GGA-PBEsol predicts that NaLiCd2I6 (space group No. 8) (remark: doubtful) has a m_h* (harmonic average over directions) of 0.632 m_e.
GGA-PBEsol predicts that Ti2RuMoN2 (space group No. 44) has a calculated band-gap energy of 0.00 eV.
GGA-PBEsol gives In2Sb (space group No. 12) a frequency of the lowest Γ-point optical mode (negative values denote imaginary frequencies) of 20.06 cm⁻¹.
SevenNet-l3i5 (machine-learned potential) predicts that TiAuZnAl (space group F-43m) has an elastic stiffness c11 of 110.0 GPa, an elastic stiffness c12 of 126.3 GPa and an elastic stiffness c44 of 37.08 GPa.
GGA-PBEsol gives Y3PdAg2 (space group No. 123) a bulk elastic modulus of 83 GPa.
mBJ gives CdHgTe2 (space group No. 26) a calculated band-gap energy of 0.81 eV.
HSE06 gives CsNa2Bi (space group No. 59) (under uniaxial strain of -1% in the [010] direction) a cell length a of 5.514 Å, a unit cell dimension b of 7.577 Å, a lattice parameter c of 7.918 Å, a density of 3.894 g/cm³, an average nearest-neighbour interatomic distance of 3.446 Å and a shortest Na–neighbor distance in the first coordination shell of 3.230 Å.
r²SCAN+SOC predicts that TaWAu8 (space group No. 65) has an E_f of 0.04 eV/atom.